Computed values

Task: estimate the PBEsol on HSE06 geometries result for F on O's site next to Sc on Hf's site in HfZrO4 (space group Pc) (polar orthorhombic phase, Hf and Zr in alternate (001) planes, charge -1, spin 1/2, on the O site with 2 Hf and 1 Zr at a mean 2.11 Å, about C1 symmetry, nucleus: F with 1 Sc at 2.13 Å, 1 Hf at 2.24 Å and 1 Zr at 2.34 Å, part of the defect, 2.34 Å from the atom with the most spin) (remark: in a test radical the isotropic part was over 25% off the all-electron value).
Answer: isotropic ¹⁹F hyperfine coupling a 13.5 MHz and axial ¹⁹F hyperfine coupling b (A∥ = a + 2b) 2.79 MHz

Task: estimate the DD-PBE0 on HSE06 geometries result for Ca on Ga's site next to F on N's site in wurtzite GaN (space group P63mc) (charge 0, spin 1/2, about C1 symmetry, nucleus: F with 2 Ga at 1.96 to 1.98 Å and 1 Ca at 2.18 Å, part of the defect, 2.65 Å from the atom with the most spin) (remark: this charge is never the stable one).
Answer: isotropic ¹⁹F hyperfine coupling a 829 MHz, axial ¹⁹F hyperfine coupling b (A∥ = a + 2b) 79.5 MHz and net spin on the atom (in its Voronoi cell) 0.108 electrons